Computed values

## C on Ga's site with added H near the interface of SiO2 on the polar faces of GaN, 3.7 Å from the SiO2/Ga-face GaN(0001) interface (interface 1), on the GaN side
TASK results
remark: one site in one model; a metastable level in HSE06; the passivant doesn't stay bonded at the defect; the same calculation in HSE06 missed its lab check
transition level above valence band of GaN (+2/+1): 1.74 eV
transition level above valence band of GaN (+1/0): 1.09 eV

## gaseous RhCp(vtms)(CO), name: carbonyl(cyclopentadienyl)(vinyltrimethylsilane)rhodium
binary-encounter-Bethe (BEB) theory on Hartree-Fock orbitals with an ωB97M-V threshold results
remark: not checked against measurements
total electron-impact ionization cross section at 8 eV: 0.143 Å²
total electron-impact ionization cross section at 10 eV: 0.722 Å²
total electron-impact ionization cross section at 12 eV: 1.85 Å²
total electron-impact ionization cross section at 15 eV: 4.78 Å²
total electron-impact ionization cross section at 20 eV: 11.9 Å²
total electron-impact ionization cross section at 30 eV: 22.9 Å²

## WC-type TaN, point defect Ni(Ta)
RPBE results
remark: not checked against measurements
relaxation volume: -2.1 Å³
slope of the formation energy with tensile biaxial strain in the (001) plane: -2 meV/%
slope of the formation energy with tensile strain under uniaxial stress along [100]: -1 meV/%

## the second transition state in the aqueous cleavage of the Si-O bond of Si(OSiH3)(OH)2-OSiH3 (a cluster model of SiO2) by OH⁻, 6 further explicit waters, etchant at 1 mol/L, associative path; at this point: Si-O breaks
ωB97M-V/SMD//B3LYP-D4 results
Si-O Wiberg bond order (bond to the leaving group): 0.22
intrinsic atomic orbital charge on the central Si: 1.89 e
intrinsic atomic orbital charge on the leaving O: -1.05 e

## single W adatom on Ta(110) with 0.25 ML Pt substituted into the top layer
transition-state theory on r2SCAN+rVV10 results
remark: not checked against measurements; the added element's arrangement is assumed
rate per path of hopping in the easiest direction (25 °C): 5.7e-18 s⁻¹
rate per path of hopping in the easiest direction (100 °C): 5.7e-12 s⁻¹
rate per path of hopping in the easiest direction (250 °C): 4e-05 s⁻¹
rate per path of hopping in the easiest direction (400 °C): 0.25 s⁻¹

## otherwise H-covered Si(111), band of the Si-Si stretch of SiH bonded to two Cl and Si (mixed with the motion of the slab's own bonds; symmetric Si-Cl stretch of Cl bonded to Si; one mode per cell) at the reacting site after the step SiHCl3(g) → SiHCl2* + Cl* (at two neighbouring top atoms (bare Si and bare Si)), 1.2 nm² cell
PBEsol results
remark: not checked against measurements; the product may have lower forms; less sure, as it couples to atoms that were held; rough, from few k-points
infrared intensity (per cell, summed over both in-plane directions): 2.2 km/mol

## thermal ALD of W on W(110) from WH2Cp2, then NH3, then H2, doses: 10 Pa for 2 s then 100 Pa for 10 s then 100 Pa for 10 s, with 5 s purges
a mean-field microkinetic model on r2SCAN+rVV10//rev-vdW-DF2 (worse than guessing on published processes) results
remark: this model missed its lab check; the precursor already loosens a ligand as it lands; the model has no sink for the precursor's carbon, so any that stays limits growth; saturation is unsure, as dense layers rebuild the surface; no growth of W, with solid WC favoured; that may be false, as this functional puts deposition too far uphill
net W growth per cycle (300 °C): 0.00 atoms/nm²
net W growth per cycle (400 °C): 0.00 atoms/nm²

## alpha-Al2O3 (space group R-3c), Zr on Al's site next to interstitial H, charge -2, spin 1, about C3 symmetry, nucleus: O with 4 Al at 1.84 to 2.00 Å, 3.21 Å from the atom with the most spin, mean of 3 alike
HSE06 results
net p spin on the atom (in its PAW sphere): 0.005 electrons